DFT results

Compound; Symmetry; Case; Theory; Remark; Result; experiment
tetragonal V5CuSi2; P-4m2; -; GGA-PBEsol; -; volume 12 Å³/atom; -
monoclinic Mo2W2ReS9Te; Cm; -; MACE-MPA-0 (machine-learned potential); doubtful: it includes the strain energy of another functional's geometry; mixing energy relative to Mo4ReS9Te and W4ReS9Te in the Cm structure -0.014 meV/atom; -
monoclinic KGdPdO3 (1 0 0); C2/m; 12.5 Å film; GGA-PBEsol; -; net magnetization 1.2 μB/atom; -
cubic CaMnF6 (0 0 1); Fm-3m; 12.1 Å film; HSE06 hybrid DFT; -; maximum site-projected spin moment 2.861 μ_B; -
NaAcTe2; -; (11-20)-oriented film, about 9 Å thick ({110} on the underlying cubic axes), with La for the outermost Ac; GGA-PBEsol; -; "average nearest-neighbor distance 3.110 angstrom; out-of-plane distance between the outermost atoms 7.220 angstrom; minimum distance d_min from a substitution site to any atom in the rest of the slab 3.070 angstrom"; -
rhombohedral Pd3Se2 (0001); R32; 13.0 Å film; r2SCAN meta-GGA; doubtful: it includes the strain energy of another functional's geometry; surface energy σ 1.0 J m⁻²; -
tetragonal Mg2Rh2Al (1 0 0); P4/mbm; 9.4 Å film; GGA-PBEsol; -; average DOS within approximately ±0.2 eV of the Fermi level 0.449 states/eV per atom; -
ilmenite-type lithium metaniobate; -; -; GGA-PBEsol; -; K0 89 GPa; LiNbO3 (R3c): bulk modulus = 115.4 GPa (single crystal, 298 K, constant E, Reuss value from measured single-crystal elastic constants)
hexagonal BaAlBO3F2; P6_3/m; point defect Al_Ba⁰, 48-atom cell; GGA-PBEsol; -; "total spin magnetic moment of the cell 1 μ_B; maximum site-projected spin moment 0.170 μ_B"; -
Nb4ZnSi; P4/mcc; (101) surface, 7.8 Å film; r2SCAN+SOC; -; average DOS within approximately ±0.2 eV of the Fermi level 0.811 states/eV per atom; -
monoclinic In2Ga2SnO8; C2/m; point defect In_Ga⁰, 39-atom cell; r2SCAN meta-GGA; -; "average nearest-neighbor outward relaxation at the defect site 0.131 angstrom; maximum host-atom displacement 0.223 angstrom"; -
In2Si2O7; C2/m; Se substituting for In, 1 in 6; HSE06 hybrid DFT; doubtful; calculated widest gap in the density of states around EF 2.120 eV; -
tetragonal Rh5Cu (1 1 0); P4/mmm; 7.6 Å film; rev-vdW-DF2; -; average DOS within approximately ±0.2 eV of the Fermi level 1.772 states/eV per atom; -
monoclinic Sr4Hf3TiO11; Pm; -; r2SCAN+D3(BJ)-ATM; doubtful: it includes the strain energy of another functional's geometry; formation enthalpy -3.5 eV/atom; -
Lu2Ni2In; -; (100)-oriented film, about 7 Å thick, with La for the outermost Lu; PBEsol+DMFT; -; "largest long-lived d-shell local moment in the paramagnetic state 0.039 μ_B; maximum equal-time d-shell moment 1.013 μ_B; mass enhancement factor 1.099"; -
monoclinic TaMoReS6; Cm; -; HSE06+D3; -; calculated Eg (direct) 1.736 eV; -
cubic ScNi2Ga (1 1 0); Fm-3m; 8.4 Å film; HSE12s; -; vacuum work function 3.7 eV; -
hexagonal SrAu3Ga2; P6/mmm; -; GGA-PBEsol; -; volume 20 Å³/atom; -
Mg7In; C2/m; neutral Mg vacancy (next to 2 In and 10 Mg), 32-atom cell, In-rich; HSE06 hybrid DFT; doubtful: it includes the strain energy of another functional's geometry; formation energy 0.7 eV; -
monoclinic BaCuCoF6 (1 0 0); C2; 5.6 Å film; HSE06 hybrid DFT; -; electron affinity χ 4.2 eV; -
tetragonal RaSr2F6; I4/mmm; -; r2SCAN+rVV10; doubtful; hole effective mass mh* harmonically averaged over directions 3.341 m_0; -
tetragonal Ca2CuN2; I4/mmm; point defect N_Cu⁰, 25-atom cell, from the pure elements; HSE06 hybrid DFT; doubtful: it includes the strain energy of another functional's geometry; formation energy -2.8 eV; -
cubic Ca2Rh (1 1 1); Fm-3m; 3.9 Å film; HSEsol; -; vacuum work function 2.7 eV; -
L12 AuCu3; Pm-3m; point defect Pb_Au, 1 in 8; r2SCAN meta-GGA; doubtful; energy of substitution 1.3 eV; -